DFT results

* triclinic Sr2LuYAl2Ti2O12 (P1): r2SCAN meta-GGA bulk modulus 194 GPa
* orthorhombic Mn3Te4 (Cmmm): r2SCAN meta-GGA bulk modulus 42 GPa
* orthorhombic CoNi2B3 (Cmcm): r2SCAN meta-GGA bulk modulus 286 GPa
* triclinic MgCO3·5H2O (P1): r²SCAN+rVV10 bulk modulus 32 GPa
* TaV3Ru4 (Im-3m): r2SCAN meta-GGA bulk modulus 247 GPa
* monoclinic SrCeBiAuO6 (Pm): r2SCAN meta-GGA bulk modulus 102 GPa
* LiMgGeNbO6 (R3): DFT (PBEsol) bulk modulus 165 GPa
* monoclinic Li6Mn2ON2S (Pc): r2SCAN meta-GGA bulk modulus 67 GPa
* BaFe8In4V2O24 (P-3m1): r²SCAN+U bulk modulus 158 GPa
* Cr2W2O9 (R-3c): r2SCAN meta-GGA bulk modulus 204 GPa
* Ag2Hg3Se4 (P-43m): r²SCAN+rVV10 bulk modulus 51 GPa
* hexagonal Lu2CuFeO5 (P-6m2): r²SCAN+U bulk modulus 160 GPa